Q: What does HSE give for S adatom on a freestanding 2H-MoSe2 monolayer (remark: not checked against measurements)?
A: The binding energy of the free neutral atom to the sheet (positive if bound) is 1.46 eV.

Task: estimate the rev-vdW-DF2 result for antimony adatom on a single layer of InSe in vacuum, with no substrate (remark: not checked against measurements).
Answer: binding energy of the free neutral atom to the sheet (positive if bound) 0.33 eV

Q: What does r2SCAN+rVV10 give for free-standing 2H-MoS2 monolayer with an Pd interstitial inside the layer (remark: the same atoms are lower as another defect; not checked against measurements)?
A: The binding energy of the free neutral atom to the sheet (positive if bound) is -2.44 eV.

Task: estimate the r2SCAN+rVV10 result for free-standing 2H-WS2 monolayer with an B interstitial inside the layer (remark: the same atoms are lower as another defect; not checked against measurements).
Answer: binding energy of the free neutral atom to the sheet (positive if bound) 2.05 eV

Q: What does rev-vdW-DF2 give for free-standing 2H-MoTe2 monolayer with an H interstitial inside the layer (remark: not checked against measurements)?
A: The binding energy of the free neutral atom to the sheet (positive if bound) is 1.66 eV.

Q: What does HSE give for Pd adatom on a freestanding 2H-WSe2 monolayer (remark: not checked against measurements)?
A: The binding energy of the free neutral atom to the sheet (positive if bound) is 1.35 eV.

Q: What does HSE give for H adatom on a freestanding 1T-phase SnS2 monolayer (remark: not checked against measurements)?
A: The binding energy of the free neutral atom to the sheet (positive if bound) is 1.34 eV.

Q: What does HSE give for the Ti adatom on the Se side of free-standing monolayer Janus 2H-WSSe (remark: the same atoms are lower as another defect; not checked against measurements)?
A: The binding energy of the free neutral atom to the sheet (positive if bound) is 0.91 eV.

Q: What does HSE give for an adatom of Sn on free-standing monolayer 1T-SnSe2 (remark: depends on the cell's size; not checked against measurements)?
A: The binding energy of the free neutral atom to the sheet (positive if bound) is 2.71 eV.

Task: estimate the HSE result for the H-adatom defect on free-standing monolayer GeSe in the puckered phase (remark: not checked against measurements).
Answer: binding energy of the free neutral atom to the sheet (positive if bound) 1.17 eV

Q: What does r2SCAN+rVV10 give for Mg adatom on free-standing monolayer h-BN (remark: not checked against measurements)?
A: The binding energy of the free neutral atom to the sheet (positive if bound) is 0.14 eV.

Task: estimate the HSE result for Na adatom on a freestanding 1T-phase HfS2 monolayer (remark: depends on the cell's size; not checked against measurements).
Answer: binding energy of the free neutral atom to the sheet (positive if bound) 2.08 eV

Task: estimate the r2SCAN+rVV10 result for the O-adatom defect on free-standing monolayer PdSe2 in the pentagonal phase (remark: not checked against measurements).
Answer: binding energy of the free neutral atom to the sheet (positive if bound) 3.19 eV

Q: What does r2SCAN+rVV10 give for the Ge-adatom defect on free-standing monolayer GeS in the puckered phase (remark: not checked against measurements)?
A: The binding energy of the free neutral atom to the sheet (positive if bound) is 2.35 eV.

Task: estimate the rev-vdW-DF2 result for an adatom of Se on the Se face on free-standing monolayer MoSSe (Janus 2H) (remark: not checked against measurements).
Answer: binding energy of the free neutral atom to the sheet (positive if bound) 1.48 eV

Task: estimate the HSE result for hydrogen adatom on a single layer of GaTe in vacuum, with no substrate (remark: the same atoms are lower as another defect; not checked against measurements).
Answer: binding energy of the free neutral atom to the sheet (positive if bound) 0.42 eV